Crystal & Symmetry & Case & Method & Longest C bond length in the first coordination shell [Å] & Strain along the (001) plane normal [%] \\
\hline
C$_{2}$H$_{6}$N$_{10}$S$_{2}$ & P-1, #2 & under biaxial strain of -1% in the (001) plane & HSE06+D3 & 1.444 & 0.409 \\